Computed values

PBEsol gives rhombohedral SrPdBi2O6 [R3] (remark: without LO-TO splitting) an ω_max(Γ) of 604 cm^-1. PET-OMat-S (machine-learned potential) predicts that rhombohedral K3Ag3SbAs [R3m] (P = 3 GPa) has a volume per atom of 27.3 Å3/atom.